DFT results

* AuIn₄P₂ (space group C2/m): SevenNet-0 (machine-learned potential) energy of formation -0.08 eV/atom
* Co₂Se₃ (space group P2₁/m), +1% [001] uniaxial strain: vdW-DF2 density of states within about 0.2 eV of the Fermi level 0.526 states/eV per atom
* Hf₄Mo (space group R-3m), at the lattice parameters of Ta₄Mo: PBEsol+DMFT largest lasting moment of a d shell in the paramagnet 0.093 μB, largest instantaneous moment of a d shell 1.683 μB, mass enhancement of the quasiparticles 1.018
* NbS₂ (space group R-3m), -2% [11-20] uniaxial strain: SCAN+rVV10 density of states within about 0.2 eV of the Fermi level 0.568 states/eV per atom, mean Fermi velocity 4.643 10⁵ m/s
* ordered Na₀.₈Li₀.₂I (space group R-3m), (11-20) in-plane biaxial strain of +1%: HSE06 hybrid DFT calculated band gap 4.64 eV
* YGe3 (space group I4/mmm): MACE-MPA-0 (machine-learned potential) bulk modulus 58 GPa
* TiNi₆Al (space group Pmm2), at the lattice parameters of TiCu₆Al: HSE06 hybrid DFT calculated band gap 0.00 eV
* K2CAs2 (space group C2/m): LAK hole mass (harmonic mean over directions) 1.201 m_e
* Mo2RhPt (space group Cmmm), +2.25% shear strain between [100] and [010]: SevenNet-l3i5 (machine-learned potential) energy relative to the unstrained cell 3.100 meV/atom, shear stress 2.891 GPa
* Sr₂MgI₆ (space group C2/m): PET-MAD-S 1.6+D3(BJ) (machine-learned potential) bulk modulus 13 GPa
* MnAg₃ (space group Pm-3m): DFT (PBEsol) (remark: not the ground state) net moment 1.06 μB/atom
* MnIr₂ (space group C2/m): DFT-LDA (remark: not the ground state; doubtful) energy of formation -0.15 eV/atom